{"formula": "CrLiO₄Rb", "sg": "P6₃, no. 173", "case": "substitutional S on the O site (SO) (5-fold site), 1 in 24", "xc": "BLYP", "remark": "doubtful: it includes the strain energy of another functional's geometry", "ΔE_sub [eV]": 2.4}
{"formula": "Cu₄Nb₄Si₄Ta", "sg": "I4/m, no. 87", "case": "substitutional Ag on the Cu site (AgCu), 1 in 8", "xc": "GGA-PBEsol", "ΔE_sub [eV]": 0.9}
{"formula": "β1-Cu3Al", "sg": "Fm-3m", "case": "Pd substituting for Al, 1 in 8", "xc": "r²SCAN", "remark": "doubtful", "ΔE_sub [eV]": 0.6}
{"formula": "Br₅Cs₂MoO", "sg": "I4mm, no. 107", "case": "substitutional F on the O site (FO), 1 in 4", "xc": "r2SCAN+rVV10", "ΔE_sub [eV]": -0.5}
{"formula": "orthorhombic CuGeO₃", "case": "substitutional Al on the Cu site (AlCu), 1 in 8", "xc": "PET-OMat-S+D3(BJ) (machine-learned potential)", "remark": "not the ground state", "ΔE_sub [eV]": -5.6}
{"formula": "1T-PtTe₂", "case": "substitutional Al on the Pt site (AlPt), 1 in 9", "xc": "GGA-PBEsol", "remark": "doubtful: it relaxed to a cell whose proportions differ from the given one's by over 8%", "ΔE_sub [eV]": 0.3}
{"formula": "Si₃Y", "sg": "I4/mmm, no. 139", "case": "substitutional Sn on the Si site (SnSi) (site 2 of 2), 1 in 24", "xc": "r²SCAN", "ΔE_sub [eV]": 0.6}
{"formula": "Cd₅Te₆Zn", "sg": "I222, no. 23", "case": "substitutional Se on the Te site (SeTe) (next to 3 Cd and 1 Zn), 1 in 12", "xc": "GGA-PBEsol", "ΔE_sub [eV]": -0.3}
{"formula": "chalcopyrite AgInTe₂", "case": "substitutional Bi on the In site (BiIn), 1 in 10", "xc": "HSE06", "ΔE_sub [eV]": 1.3}
{"formula": "NiAs-type AlAs", "sg": "P63/mmc", "case": "Ga substituting for Al, 1 in 24", "xc": "r2SCAN+rVV10", "ΔE_sub [eV]": 0.8}
{"formula": "Al₂NTi₆", "sg": "P3̄m1, no. 164", "case": "substitutional Ge on the Al site (GeAl), 1 in 6", "xc": "LDA", "remark": "doubtful: it includes the strain energy of another functional's geometry", "ΔE_sub [eV]": -0.6}
{"formula": "Hf₄S₇Se₃Sn", "sg": "P3m1, no. 156", "case": "substitutional Zr on the Hf site (ZrHf) (site 3 of 4), 1 in 12", "xc": "r2SCAN+D3(BJ)", "ΔE_sub [eV]": 0.0}
{"formula": "Al₄Ir₂RhTi", "sg": "R3̄m, no. 166", "case": "substitutional Ge on the Al site (GeAl) (8-fold site), 1 in 16", "xc": "GGA-PBEsol", "remark": "not the ground state", "ΔE_sub [eV]": 0.4}
{"formula": "Pd2F5", "sg": "P-1", "case": "O substituting for F (site 2 of 3), 1 in 20", "xc": "GGA-PBEsol", "ΔE_sub [eV]": 1.5}
{"formula": "Y4RuIr", "sg": "C2/c", "case": "Pd substituting for Ir, 1 in 4", "xc": "PET-MAD-S 1.6 (machine-learned potential)", "ΔE_sub [eV]": 0.3}
{"formula": "Ba2ZnSi2O7", "sg": "C2/c", "case": "H substituting for O (site 4 of 4), 1 in 14", "xc": "r2SCAN-L", "remark": "doubtful: it includes the strain energy of another functional's geometry", "ΔE_sub [eV]": 5.9}
{"formula": "AsS₃Sb", "sg": "Pnma, no. 62", "case": "substitutional Se on the S site (SeS) (2-fold site), 1 in 24", "xc": "r2SCAN+D3(BJ)", "ΔE_sub [eV]": 0.1}
{"formula": "monoclinic Pt₃Si", "case": "substitutional Bi on the Si site (BiSi), 1 in 8", "xc": "SCAN+rVV10", "remark": "doubtful: it includes the strain energy of another functional's geometry", "ΔE_sub [eV]": 3.8}
{"formula": "CuPt₂S₄", "sg": "P2/m, no. 10", "case": "substitutional Zn on the Cu site (ZnCu), 1 in 4", "xc": "GGA-PBEsol", "ΔE_sub [eV]": -0.2}
{"formula": "wurtzite MgSe", "sg": "P6₃mc, no. 186", "case": "substitutional Rh on the Mg site (RhMg), 1 in 24", "xc": "r2SCAN+rVV10", "remark": "doubtful: it includes the strain energy of another functional's geometry", "ΔE_sub [eV]": 4.1}
{"formula": "L12 Pd₃Ti", "case": "substitutional Fe on the Ti site (FeTi), 1 in 8", "xc": "r²SCAN", "remark": "doubtful", "ΔE_sub [eV]": 1.6}
{"formula": "Cu₂LiSi", "sg": "Fm3̄m, no. 225", "case": "substitutional Fe on the Cu site (FeCu), 1 in 16", "xc": "MACE-MPA-0 (machine-learned potential)", "ΔE_sub [eV]": 0.2}
{"formula": "FeLa₂NaO₆", "sg": "R3̄, no. 148", "case": "substitutional Co on the Fe site (CoFe), 1 in 4", "xc": "r²SCAN", "ΔE_sub [eV]": 1.9}
{"formula": "Cr2Ta2C3", "sg": "P-1", "case": "Zr substituting for Ta, 1 in 10", "xc": "PET-OMAD-S (machine-learned potential)", "ΔE_sub [eV]": -0.6}